Simulation summary

formula  space group  case  functional  remark  result
ordered Cd₀.₈Hg₀.₂S  I-4  -  Stillinger-Weber (force field)  without LO-TO splitting  ω_max(Γ) 377 cm-1
WPdSi  I4mm  on the lattice of WGeSi  DFT-PBE  -  DOS within ~0.2 eV of EF 0.877 states/eV per atom; mean Fermi velocity ⟨vF⟩ 4.163 10⁵ m/s